Computed values

r2SCAN+D3(BJ) run on AlS in #194 (remark: without LO-TO splitting) finished: top zone-centre optical mode = 506 cm-1
DFT-r2SCAN run on KAg2YCl6 in #148 finished: mean atomic volume = 30.0 Å3/atom
DFT-r2SCAN run on B4PAs2Sb in #160, (11-20) biaxial strain, ε = +0.5% finished: ΔE vs. the undeformed cell = 0.770 meV per atom, average in-plane normal stress (+ tensile, − compressive) = 1.714 GPa
rSCAN run on Mg2Sc2Cu3 in #166 finished: density of states within about 0.2 eV of the Fermi energy = 0.502 states/eV per atom